DFT results

crystal; space group; system; functional; remark; result
ZrTi2Se6; -; 2D sheet; PBE; doubtful: the cell and its end members may not have kept one structure; E_mix (reference: TiSe2 and ZrSe2 sheets of the same type) 15.63 meV atom⁻¹
MoReS2Te2; Imm2; -; r2SCAN+rVV10; -; electronic DOS in a window of about ±0.4 eV centered on the Fermi energy 0.372 states/eV per atom
LaCuOSe; P4/nmm; (100) surface, 8.0 Å film; RPBE; -; CBM depth below vacuum 1.80 eV
ordered InSe0.5S0.5; P-3m1; -; revPBE+D3(BJ); without LO-TO splitting; highest-frequency Γ mode without LO–TO splitting 279 1/cm